According to r2SCAN, the (010) surface of AgNi(SO4)2 (P-1) (ending in O (out of SO) over S (out of SO) and O) has a direction-averaged surface stress (tensile positive) of 0.3 N/m.
According to r2SCAN, the (0 0 1) face of Sr2Zn2As3 (C2/m) (outermost layer Sr, subsurface As) has a direction-averaged surface stress (tensile positive) of 0.2 N/m.
According to r2SCAN, the (0 1 0) face of beta-zinc(II) oxalate (outermost layer 2 O, subsurface C) has a direction-averaged surface stress (tensile positive) of 0.5 N/m.
According to r2SCAN, the (1 0 0) face of BaHg (Pm-3m) (outermost layer half a layer of Hg, subsurface Ba) has a direction-averaged surface stress (tensile positive) of -0.2 N/m.
According to r2SCAN, the (2 0 1) face of TlEuMo2O8 (P4/nnc) (outermost layer O (out of Mo2O2), subsurface Tl (out of TlEu), O, half a layer of Mo2O2, O, O, Eu (out of TlEu), O, O, O, Mo2O (out of Mo2O2) and O) has a direction-averaged surface stress (tensile positive) of 0.9 N/m.
According to r2SCAN, the (0 1 0) face of Ti2ZnGa3 (Cmmm) (outermost layer Ga, subsurface Ti) has a direction-averaged surface stress (tensile positive) of 2.8 N/m.
At the r2SCAN level, the (011) surface of YCo3P2 (Pmmn) (ending in CoP over Co) shows a direction-averaged surface stress (tensile positive) of 1.6 N/m.
At the r2SCAN level, the (110) surface of HfSb (P213) (ending in Sb over HfSb) shows a direction-averaged surface stress (tensile positive) of 2.3 N/m.
According to r2SCAN, the (10-11) surface of CaAuAs (P63/mmc) (ending in half a plane of Ca over Au) has a direction-averaged surface stress (tensile positive) of 0.6 N/m.
According to r2SCAN, the (0 0 1) face of Sc4GeAs2Se (P2/m) (outermost layer half a layer of AsSe, subsurface 2 Sc) has a direction-averaged surface stress (tensile positive) of -0.6 N/m.
At the r²SCAN+rVV10 level, the (1 1 0) face of rock-salt thorium monoarsenide (outermost layer ThAs, subsurface ThAs) shows a direction-averaged surface stress (tensile positive) of 1.3 N/m.
At the r2SCAN level, the (1 0 1) face of B19 VPt (outermost layer V, subsurface Pt) shows a direction-averaged surface stress (tensile positive) of 0.3 N/m.
According to r2SCAN, the (1 1 0) face of NdIrSi (P2_13) (outermost layer half a layer of Nd, subsurface NdIrSi) has a direction-averaged surface stress (tensile positive) of 1.1 N/m.
According to r2SCAN, the (2 1 1) face of dicobalt boride (Co2B) (I4/mcm) (outermost layer B, subsurface Co) has a direction-averaged surface stress (tensile positive) of 2.7 N/m.
At the r²SCAN+rVV10 level, the (0 0 1) face of AgCd2AlTe4 (I-42m) (outermost layer half a layer of Cd, subsurface 2 Te) shows a direction-averaged surface stress (tensile positive) of 0.2 N/m.
According to r2SCAN, the (1 0 0) face of SrPdIn2 (Cmcm) (outermost layer SrPdIn2, subsurface SrPdIn2) has a direction-averaged surface stress (tensile positive) of 0.9 N/m.